Calculated properties

scheelite-structured PbWO4(101) with an Os(0001) overlayer was studied in r²SCAN+rVV10 with HSE06 band edges, where its n-type Schottky barrier equals 1.96 eV.
an olivine-type Ca2GeO4(101)/hexagonal MoTe2(0001) heterostructure was studied in r²SCAN+rVV10 with HSE06 band edges, where its hole barrier from Ca2GeO4 into MoTe2 equals -1.16 eV and its electron barrier from MoTe2 into Ca2GeO4 equals 3.08 eV.
Al2O3(100) (β-gallia type) with a TiN(001) overlayer was studied in r²SCAN+rVV10 (remark: this method failed a lab check: a work of adhesion's change between two substrates), where its ideal work of separation equals 0.50 J/m^2, its interfacial work of adhesion (bounded above by 2γ of the metal) equals 0.50 J/m^2 and its wetting angle θ equals 136 °.
Within r²SCAN+rVV10, a PtSTe/ZrS2 heterobilayer (remark: unreliable, as it has next to no gap) is found to have an interlayer adhesion energy of 14.88 meV/Å², a van der Waals gap of 3.538 Å and an interface dipole potential step of -0.356 eV.
Within r²SCAN+rVV10, In(101) on ZrO2(111) (baddeleyite structure) (remark: this method failed a lab check: a work of adhesion's change between two substrates) is found to have an ideal work of separation of 0.55 J/m^2, an interfacial work of adhesion (bounded above by 2γ of the metal) of 0.55 J/m^2 and a wetting angle θ of 86 °.
the junction between SrGeO3 and Na0.5K0.5TaO3, pseudomorphic on SrTiO3(001) was studied in a dielectric-dependent hybrid+SOC (remark: this method failed a lab check: barrier for electrons), where its electron barrier from SrGeO3 into Na0.5K0.5TaO3 equals 1.441 eV.
P63/mmc Ti2AlN(0001) on Ibam SiS2(100) was studied in r²SCAN+rVV10 (remark: this method failed a lab check: work of separation), where its ideal work of separation equals 2.74 J/m^2.
Within r²SCAN+rVV10, P63/mmc Li3As(0001) on Fm-3m ZrO2(111) is found to have an ideal work of separation of 0.61 J/m^2, a shortest distance across the interface of 2.01 Å and an interfacial dipole energy of -0.47 eV.
Within r²SCAN+rVV10 with HSE06 band edges, Pm-3m BaSnO3(110) on Fm-3m HfO2(110) is found to have a hole barrier from BaSnO3 into HfO2 of -0.54 eV and an electron barrier from HfO2 into BaSnO3 of -3.39 eV.
Within r²SCAN+rVV10 with HSE06 band edges, CuZn(110) on CaWO4(001) (scheelite structure) is found to have an n-type Schottky barrier of 1.30 eV.
Within r²SCAN with HSE06 band edges, the TaV2/AlP(001) interface (remark: this method failed its lab check) is found to have an n-type Schottky barrier of 0.70 eV and a p-type Schottky barrier of 1.55 eV.
the WC/SiGe(100) interface was studied in r²SCAN with HSE06 band edges (remark: this method failed its lab check), where its n-type Schottky barrier equals 0.65 eV and its p-type Schottky barrier equals 0.38 eV.
the junction between Al0.5625Ga0.4375As0.625P0.0625Sb0.3125 and Hg0.125Mg0.875S0.125Se0.875, pseudomorphic on Hg0.4375Cd0.5625S(110) was studied in HSE06+SOC (remark: this method failed a lab check: barrier for electrons), where its electron barrier from Al0.5625Ga0.4375As0.625P0.0625Sb0.3125 into Hg0.125Mg0.875S0.125Se0.875 equals -0.326 eV.
Within r²SCAN+rVV10 with HSE06 band edges, I4/mmm TiAl3(001) on P-4m2 AlInAs2(001) [zincblende (100)] (remark: this method failed a lab check: a barrier's change between two metals on one substrate) is found to have an n-type Schottky barrier of 0.62 eV and a p-type Schottky barrier of 0.78 eV.
Within r²SCAN+rVV10, cubic TaN(100)/trigonal Sb2Te(0001) is found to have an ideal work of separation of 1.05 J/m^2, a shortest distance across the interface of 2.85 Å and a work function of TaN minus that of Sb2Te of -1.15 eV.
Within r²SCAN with HSE06 band edges, the MgAu/Ge(110) interface (remark: this method failed its lab check) is found to have an n-type Schottky barrier of 0.71 eV and a p-type Schottky barrier of -0.05 eV.